nickel orthotellurate (Ni3TeO6) (space group R3, rhombohedral) was studied in revPBE+D3 (remark: D3 may have made this false), where its magnetization M equals 0.20 Bohr magnetons per atom.